We ran PBEsol ΔSCF on r2SCAN+rVV10 geometries on a surface Zn atom (bonded to 3 O, and to O of the adsorbate; 1.6 Å below the adsorbate-free surface's top heavy atom) beside reacted hexafluoroacetylacetone (enol) (split into C5HF6O2 (on In and Zn) and H (on O)) on bare a-InGaZnO4 surface (coverage 0.86 per nm²) (remark: its lab check passed, but had no case like this; one small patch, and a learned potential made the glass; other products may be lower) and found that its core-level Zn 2p3/2 binding-energy shift (relative to the substrate's own line) is 0.36 eV. We ran optB88-vdW//rev-vdW-DF2 on the reaction Ir(MeCp)(chd)* + O* → Ir(MeCp)* + cyclo[CH(O)CHCH2CH2CHCH]* on Ir(111) (chd: 1,3-cyclohexadiene) (remark: the same calculation in rev-vdW-DF2 missed its lab check; the path may rise further; only an estimate, as no saddle converged) and found that its activation barrier from the separately adsorbed reactants is 1.08 eV. When wurtzite-type AlN with ytterbium substituted on 25% of the cation sites (stress-free, one quasi-random Al36Yb12N48 cell) is calculated with LDA, the longitudinal sound speed along c at open circuit is 7.25 km/s. When MoCl5 (P-1) is calculated with RPBE//rev-vdW-DF2 (remark: not checked against measurements; has imaginary modes; open d shells are described poorly without a U), the harmonic enthalpy of formation at 298 K (from solid Mo and Cl2 gas at 1 bar) is -0.721 eV/atom. When Ru_5 adsorbed on pristine β-Si3N4(0001) (lowest form found, unreacted with the surface) is calculated with rev-vdW-DF2 (remark: the same calculation in r2SCAN+rVV10 missed its lab check; the surface is metastable, as it has a lower form), the binding energy per atom against isolated adatoms (positive if bound) is 0.30 eV, the energy to detach one atom as an isolated adatom is -0.05 eV, the energy per atom relative to the bulk metal is 1.29 eV, the binding energy per atom against free atoms (positive if bound) is 5.87 eV and the energy to split into adsorbed clusters of 3 and 2 atoms is -0.59 eV. When the band of the bend of SiH bonded to three Si (2 modes per cell) at the reacting site before the step Cl* + H* → HCl(g) (at the two atoms of one dimer (Si-Cl and Si-H)) on (001)-oriented silicon (2×1 surface, bare apart from the active site) (2.4 nm² cell) is calculated with PBEsol, the harmonic wavenumber (intensity-weighted mean) is 586 cm-1. We ran r2SCAN on the H interstitial at SiO2/polar GaN interfaces (2.2 Å into the GaN from interface 2, the N face, (000-1), of GaN against SiO2, bonded to 1 N at charge +1, bonded to 3 Ga at charge -1) (remark: one site in one model; the same calculation in HSE06 missed its lab check) and found that its effective correlation energy U (charge 0) is -2.53 eV. When m-phase ZrO2 (P21/c) with a titanium content of 6.25% of all cations (clamped to the polar phase's (111) plane at +1% biaxial strain, in its own lowest orientation, one quasi-random Zr30Ti2O64 cell) is calculated with r2SCAN+rVV10 (remark: not checked against measurements), the energy relative to the polar Pca21 film is 18.5 meV per formula unit. When anion dissociation (SeF4⁻ → SeF3 + F⁻, gas phase) is calculated with ωB97M-V//ωB97X-D3(BJ) (remark: not checked against measurements), the dissociation energy at 0 K is 2.79 eV. We ran B2GP-PLYP-D3(BJ)//ωB97X-D3(BJ) on the F-loss channel forming BiF2⁻ in DEA to gaseous BiF3 (remark: not checked against measurements; a ground state's spin is unsure) and found that its thermochemical threshold energy at 0 K is 2.62 eV. When S on Co's site in Co (Fm-3m) is calculated with PBEsol (remark: the same calculation in RPBE missed its lab check), the isotropic principal value of the elastic dipole (positive if it expands the crystal) is 0.6 eV. We ran r2SCAN on r2SCAN+rVV10 geometries on a C atom (in C6H13S; bonded to 2 H and 2 C; one of 4 alike) of reacted HexSH (split into C6H13S (on Ru) and H (on Ru)) on adsorbate-free Ru(0001) (coverage 0.99 per nm²) (remark: other products may be lower) and found that its Bader charge of C (ground state) is 0.06 e, its Bader charge of C (with the core hole, counting its charge) is -1.07 e, its adsorbate's gain of Bader electrons with the core hole (which overstates the charge transfer) is 0.41 and its range of the initial-state C 1s shifts over the like atoms (highest less lowest) is 0.48 eV. When Pt impurity in cubic TiN (#225) (rich limits set by the pure elements or spontaneous vacancies, ignoring other compounds) is calculated with PBEsol on r2SCAN geometries (remark: not checked against measurements), the equilibrium activation energy of diffusion as an interstitial, from its most stable site (Ti-rich) is 7.39 eV and the equilibrium activation energy of diffusion as an interstitial, from its most stable site (N-rich) is 7.75 eV. We ran LC-ωPBE-D3(BJ)/SMD//B3LYP-D4 on the aqueous cleavage of the Sc-O bond of Sc(OH)F(H2O)-OSc(OH)2(H2O) (a cluster model of Sc2O3) by F⁻ (3 further explicit waters, etchant at 1 mol/L, a path on which the metal first binds the new group) (remark: this method missed its lab check; the metal has fewer neighbors than in many solids, so may react far more easily than its film; the metal may hold too few waters; ωB97M-V's barriers on metals are below measured ones; forms with a further bridge, which can be much lower, were left out) and found that its Gibbs energy barrier at 25 °C (largest rise from the reactants or any minimum reached first) is 49.7 kJ/mol and its log10 of the Eyring rate per bond in s⁻¹ (25 °C, 1 mol/L of etchant) is 4.1. We ran RPBE//PBE0-D3(BJ) on the gas-phase reaction HfF3 → HfF2 + F (remark: not checked against measurements) and found that its reaction enthalpy at 298 K is 639.9 kJ/mol. When the gas-phase dissociation SiH3(SMe)⁺ → SiH2(SMe)⁺ + H is calculated with ωB97M-V//ωB97X-D3(BJ) (remark: not checked against measurements), the dissociation energy at 0 K is 1.76 eV.